Computed values

compound & space group & case & method & remark & result \\
\hline
C$_{5}$H$_{10}$N$_{2}$Te$_{2}$ & C2/c & - & r2SCAN+D3(BJ) & - & cell volume per atom 11 A^3/atom \\
PbBeSTe & I-4m2 & - & DFT (r2SCAN) & - & directionally averaged hole effective mass (harmonic mean) 0.499 m0 \\
NdMgPO & R$\bar{3}$m & - & HLE16 & - & highest spin magnetic moment among all atomic sites 3.360 μB \\
Sc2SeTe2 & R-3m & - & rVV10 & - & formation energy per atom -1.3 eV atom⁻¹ \\
PdCuSn & P4/nmm & - & MACE-MPA-0 (machine-learned potential) & - & min. optical phonon freq. at Γ (imag. as negative) 56.01 cm⁻¹ \\
B8 BaO & - & under biaxial strain of -2% in the (10$\bar{1}$0) plane & rigid-ion Morse (force field) & - & cell volume per atom 20 A^3/atom \\
MnFe$_{2}$Co$_{3}$ & C2/m & - & DFT (r2SCAN) & - & cell volume per atom 12 A^3/atom \\
LuAsO3 & R3m & - & hybrid DFT (HSE06) & - & calculated direct gap E$_{g}$,dir 5.781 eV; G$_{Hill}$ 26.05 GPa; Young's modulus E in the Hill approximation 70.62 GPa; c$_{11}$ 161.5 GPa; c$_{12}$ 99.03 GPa; c$_{13}$ 54.03 GPa \\
C18H10Cl2 & P-1 & at 4 GPa & DFT-LDA & doubtful & electron band mass 4.17 m0 \\
PbIn$_{2}$SnO$_{6}$ & R$\bar{3}$ & - & DFT (r2SCAN) & - & D$_{calc}$ 6.821 g/cc; avg. NN distance r$_{NN}$ 2.153 angstrom; a-axis length 5.568 angstrom; average Pb-site bond length (6 nearest neighbors) 2.582 angstrom \\
Hf$_{2}$Cu$_{2}$AlSiAs$_{2}$ & P$\bar{4}$m2 & - & HISS & - & calculated bandgap 0.0 eV \\
BaCu$_{3}$O$_{4}$ & Cmmm & under uniaxial strain of +1.5% in the [001] direction & DFT (r2SCAN) & - & longest Ba–X distance (X = first-shell neighbor) 2.824 angstrom; mean transverse normal strain -0.128 % \\